Computed values

## tetragonal Nb₂CN [P4/mmm, no. 123], uniaxially strained by +3% along [100]
PBE results
volume per atom: 11 Å³ per atom